| Formula | Space group | System | Theory | Remark | Formation energy [eV] |
|---|---|---|---|---|---|
| V₂Ru₃ | I4/mmm | v_Ru⁰ (4-fold site), 25-atom cell, V-rich | optB88-vdW | doubtful: it includes the strain energy of another functional's geometry | 0.80 |
| Al₅PSb₄ | I4̄ | V_P⁰, 40-atom cell, from the pure elements | r²SCAN | doubtful: the cell's symmetry or starting geometry may have kept it from a lower structure | 4.43 |
| Mg₃RhZn₈ | Cm | V_Zn⁰ (site 3 of 4), 36-atom cell, from the pure elements | SG4 | doubtful: it includes the strain energy of another functional's geometry | 0.44 |
| HgZn₂SeTe₂ | I4̄m2 | V_Te⁰, 30-atom cell, from the pure elements | PET-OMAD-S (machine-learned potential) | - | 1.36 |
| Mo₄SSe₃Te₄ | P1 | V_Te⁰ (site 4 of 4), 24-atom cell, from the pure elements | SCAN+rVV10 | doubtful: it includes the strain energy of another functional's geometry | 2.30 |
| MgAgSn | I4/mmm | V_Mg⁰, 30-atom cell, from the pure elements | r²SCAN+SOC | doubtful: it includes the strain energy of another functional's geometry | 0.87 |
| Li₂MnF₅ | C2/c | V_F⁰ (next to 2 Li and 2 Mn), 32-atom cell, from the pure elements | r²SCAN+rVV10 | - | 4.61 |
| Ag2SnSe3 | Cm | neutral Se vacancy (next to 3 Ag and 1 Sn), 36-atom cell, from the pure elements | GGA-PBEsol | - | 1.03 |